Computed values

diamond cubic Si (space group Fd-3m), Au on Si's site next to Ga on Si's site, net spin 1 μB at charge -1 and 0 μB at charge -2
functional: r2SCAN + one-dimensional multiphonon theory with HSE06 coupling
remark: one charge would lose its carrier to a band; from an extrapolated curve; such values missed their lab check badly, and real capture can be far faster
σ_n (direct multiphonon, 300 K, q = -1): 2.5e-20 cm²

GaAs, substitutional Rh on the Ga site, μ_tot(q = +2) = 0 μB, μ_tot(q = +1) = 1 μB
functional: HSE06 + one-dimensional multiphonon theory
remark: one charge would lose its carrier to a band; such values missed their lab check badly, and real capture can be far faster
σ_p(T = 300 K) for direct multiphonon capture of a hole at a defect of charge +1: 1.8e-16 cm²
σ_p(T = 150 K) for direct multiphonon capture of a hole at a defect of charge +1: 3.3e-17 cm²
σ_p(T = 450 K) for direct multiphonon capture of a hole at a defect of charge +1: 3.1e-16 cm²
hole capture coefficient C_p at room temperature by direct multiphonon capture, initial charge state +1: 2.8e-09 cm³/s
activation energy of the hole capture cross section near 300 K for charge state +1: 0.04 eV

quartz (SiO2) (space group P3221, trigonal), complex formed by substitutional C on the O site and substitutional F on the O site, μ_tot(q = 0) = 1 μB, μ_tot(q = -1) = 0 μB
functional: HSE06 + one-dimensional multiphonon theory
remark: such values missed their lab check badly, and real capture can be far faster
σ_n (direct multiphonon, 300 K, q = 0): 4.9e-23 cm²
σ_n (direct multiphonon, 150 K, q = 0): 2.1e-23 cm²
σ_n (direct multiphonon, 450 K, q = 0): 2.1e-22 cm²
C_n (300 K, direct multiphonon capture, defect charge q = 0 before capture): 8.2e-16 cm³/s
E_σ for electron capture near 300 K, initial charge state q = 0: 0.07 eV

sinoite (Si2N2O), substitutional vanadium on the Si site, μ_tot(q = +1) = 0 μB, μ_tot(q = 0) = 1 μB
functional: DD-r2SCAN + one-dimensional multiphonon theory with HSE06 coupling
remark: depends on where the coupling is taken; such values missed their lab check badly, and real capture can be far faster
σ_p(T = 300 K) for direct multiphonon capture of a hole at a defect of charge 0: 5.9e-21 cm²

bixbyite In2O3 (space group Ia-3, cubic), substitutional N on the O site, μ_tot(q = 0) = 1 μB, μ_tot(q = -1) = 0 μB
functional: DD-r2SCAN + one-dimensional multiphonon theory with HSE06 coupling
remark: the host also self-traps holes; other routes probably dominate; such values missed their lab check badly, and real capture can be far faster
σ_p(T = 300 K) for direct multiphonon capture of a hole at a defect of charge -1: 1.6e-21 cm²

wurtzite GaN (space group P63mc), Si on Ga's site next to a vacancy of Ga, net spin 1 μB at charge -1 and 0 μB at charge -2
functional: r2SCAN + one-dimensional multiphonon theory with HSE06 coupling
remark: from an extrapolated curve; other routes probably dominate; such values missed their lab check badly, and real capture can be far faster
σ_p(T = 300 K) for direct multiphonon capture of a hole at a defect of charge -2: 4.2e-19 cm²

alpha-Al2O3, substitutional Ta on the Al site, μ_tot(q = 0) = 2 μB, μ_tot(q = -1) = 3 μB
functional: HISS + one-dimensional multiphonon theory with HSE06 coupling
remark: such values missed their lab check badly, and real capture can be far faster
σ_n (direct multiphonon, 300 K, q = 0): 1.9e-16 cm²

zinc-blende AlAs (space group F-43m), vacancy of As, net spin 0 μB at charge +1 and 1 μB at charge 0
functional: r2SCAN + one-dimensional multiphonon theory with HSE06 coupling
remark: one charge is never the lowest (negative U); the carrier changes its orbital on the way; from an extrapolated curve; other routes probably dominate; such values missed their lab check badly, and real capture can be far faster
σ_n (direct multiphonon, 300 K, q = +1): 1.2e-17 cm²

InP, In interstitial, μ_tot(q = +2) = 1 μB, μ_tot(q = +1) = 0 μB
functional: HISS + one-dimensional multiphonon theory with HSE06 coupling
remark: other routes probably dominate; such values missed their lab check badly, and real capture can be far faster
σ_n (direct multiphonon, 300 K, q = +2): 3.2e-18 cm²

tetragonal GeO2, substitutional Pt on the Ge site, μ_tot(q = +1) = 1 μB, μ_tot(q = 0) = 0 μB
functional: r2SCAN + one-dimensional multiphonon theory with HSE06 coupling
remark: from an extrapolated curve; such values missed their lab check badly, and real capture can be far faster
σ_p(T = 300 K) for direct multiphonon capture of a hole at a defect of charge 0: 1.3e-16 cm²

wurtzite AlN (space group P63mc), Os on Al's site, net spin 3 μB at charge -2 and 2 μB at charge -3
functional: HSE06 + one-dimensional multiphonon theory
remark: depends on where the coupling is taken; such values missed their lab check badly, and real capture can be far faster
σ_n (direct multiphonon, 300 K, q = -2): 9.2e-21 cm²
σ_n (direct multiphonon, 150 K, q = -2): 1.1e-22 cm²
σ_n (direct multiphonon, 450 K, q = -2): 6.5e-20 cm²
C_n (300 K, direct multiphonon capture, defect charge q = -2 before capture): 2e-13 cm³/s
E_σ for electron capture near 300 K, initial charge state q = -2: 0.14 eV

4H-SiC, complex formed by substitutional As on the Si site and H at an interstitial site, k-type Si site, M = 1 μB (q = +1), M = 0 μB (q = 0), metastable structure at q = 0
functional: HISS + one-dimensional multiphonon theory with HSE06 coupling
remark: one charge is never the lowest (negative U); such values missed their lab check badly, and real capture can be far faster
σ_p(T = 300 K) for direct multiphonon capture of a hole at a defect of charge 0: 1.4e-17 cm²